DFT results

- PH₃ adsorbed on the clean Ir(111) surface, adsorbed as the whole molecule, 0.98 per square nanometre: r2SCAN+rVV10 (remark: at best metastable, as a reacted form is lower in r2SCAN+rVV10) shortest bond from adsorbate P to surface Ir 2.23 angstrom, largest P-H bond length change upon adsorption -0.009 angstrom